Simulation summary

crystal & symmetry & system & functional & remark & result & measured \\
\hline
F2I2O6Sn & P21 & sheet, 2-layer & TM & doubtful & EA 3.52 eV & - \\
La3RhIn3Sn2 & P-62m & (10-10) surface, 19.9 Å film & HSE & - & electron work function 3.24 eV & - \\
zinc-blende InP & F-43m & Fe substituting for In, 1 in 16 & DSH & - & calculated max. energy gap near EF 1.536 eV; calculated highest occupied to lowest unoccupied eigenvalue gap 1.536 eV; total spin moment per cell 5 μB; maximum local spin moment 4.234 μB & undoped InP (zincblende, F-43m): band gap = 1.42 eV (0 K) \\
Al2Cu2IrPdTi2 & P-4m2 & Au_Pd, site fraction 1/4 & HSE & doubtful: it includes the strain energy of another functional's geometry & substitution energy E_sub 0.71 eV & - \\
stillwellite-type strontium borophosphate & - & neutral H_i, 24-atom supercell & HSE & - & calculated max. energy gap near EF 4.296 eV; calculated highest occupied to lowest unoccupied eigenvalue gap 4.296 eV; total spin moment per cell 1 μB & - \\
BaF5Y & P4/mmm & - & GGA-PBEsol & - & a-axis length 3.832 Å; lattice constant c 6.577 Å & - \\
VW3Cr4 & P4/mmm & - & SevenNet-l3i5 (machine-learned potential) & - & Voigt–Reuss–Hill shear modulus 77.12 GPa; Young's modulus E in the Hill approximation 212.7 GPa; elastic tensor component C11 379.3 GPa; elastic tensor component C12 255.7 GPa; elastic tensor component C13 252.1 GPa; elastic tensor component C33 360.1 GPa & - \\
GeTi2(001) surface & I4/mmm & thickness t = 7.1 Å & r²SCAN & - & electron work function 3.51 eV & - \\
MnNi2Zn(100) surface & I4/mmm & thickness t = 3.7 Å & GGA-PBEsol & - & surface energy per unit area 2.14 J/m² & - \\
Nb3SeTe5 & Cm & - & r2SCAN+D3(BJ)-ATM & - & density of electronic states g(E) within roughly 0.4 eV on either side of the Fermi level 0.746 states/eV per atom; energy of mixing ΔE_mix (reference states: NbSe2 and NbTe2, both in space group R3m) 6.305 meV per atom & - \\
LiBa2CuP2 & P-6m2 & - & r²SCAN & - & a-axis length 4.339 Å; lattice constant c 8.964 Å & - \\
BRh6Sc2(111) surface & Fm-3m & thickness t = 4.6 Å & HSE & doubtful: it includes the strain energy of another functional's geometry & surface energy per unit area 2.24 J/m² & - \\
TlMo2O2Cl7 & P-1 & - & GGA-PBEsol & doubtful: the result may have an error that comes from the set-up or the analysis & maximum local spin moment 0.425 μB & - \\
InSb3Sn2 & I4/mmm & S_Sb (next to 1 In and 5 Sn), site fraction 1/15 & DFT-LDA & doubtful & density of electronic states g(E) within roughly 0.4 eV on either side of the Fermi level 0.478 states/eV per atom & - \\
Hf2S2Se4Ta & P3m1 & neutral V_S (next to 3 Ta), 36-atom simulation cell, with respect to the elemental phases & mBEEF & doubtful: it includes the strain energy of another functional's geometry & formation energy E_f 1.76 eV & - \\
NaAlSe2 & I-42d & - & GGA-PBEsol & - & elastic tensor component C33 24.13 GPa; elastic tensor component C44 17.21 GPa; maximum zone-centre phonon frequency ω_max of the modelled cell 378.1 cm-1; Voigt-Reuss-Hill Poisson ratio ν_VRH 0.357; longitudinal sound speed in the polycrystalline material 3.532 km/s; S-wave velocity of the polycrystalline material 1.667 km/s & - \\
AsCdK(100) surface & P4/nmm & thickness t = 4.5 Å & optB88-vdW & doubtful: it includes the strain energy of another functional's geometry & surface energy per unit area 0.53 J/m² & - \\
As2CdCs2Mg & P-4m2 & - & r²SCAN & - & bulk modulus B0 22 GPa & - \\
Cu2Ga2S3Te & C2 & - & GGA-PBEsol & - & ΔHf -0.49 eV atom⁻¹ & - \\
BaP2SrZn(110) surface & Cmc21 & thickness t = 8.2 Å & HSE & - & surface energy per unit area 0.77 J/m² & - \\
AgAu4Sn & C2/m & - & WC & - & density of electronic states g(E) within roughly 0.4 eV on either side of the Fermi level 0.276 states/eV per atom & - \\
Mg7Sn & I4/mmm & - & HSE & doubtful: it includes the strain energy of another functional's geometry & ΔHf -0.06 eV atom⁻¹ & - \\
Al3MoRu4 & P4/mmm & neutral V_Al (site 1 of 3), 32-atom simulation cell, with respect to the elemental phases & HSE & doubtful: it includes the strain energy of another functional's geometry & formation energy E_f 5.15 eV & - \\
AlPtRuZn & F-43m & - & HSE & - & density of electronic states g(E) within roughly 0.4 eV on either side of the Fermi level 0.237 states/eV per atom & - \\